1. InAlP2 (P-4m2), Hf dopant on an Al site (Hf(Al)): DD-RSH-CAM distance between Hf and its nearest neighbor P in the +1 charge state 2.52 Å, off-center distance of the Hf dopant, charge state +1 0.01 Å, distance between Hf and its nearest neighbor P in the 0 charge state 2.53 Å, off-center distance of the Hf dopant, charge state 0 0.01 Å, distance between Hf and its nearest neighbor P in the -1 charge state 2.52 Å, off-center distance of the Hf dopant, charge state -1 0.02 Å